Crystal; Method; Mean atomic volume [Å³ per atom]
cubic BSb; DFT-PBEsol; 18